First-principles data

orthorhombic Cd₁₂NiTe₁₆Zn₃ (Fmm2)
functional: r²SCAN+rVV10
magnetic moment: 0.00 μB/atom